[r²SCAN] TaMoO (space group No. 5): density ρ = 11.54 g/cm^3, cohesive energy = 6.96 eV/atom, Fermi-level density of states = 0.267 per eV per atom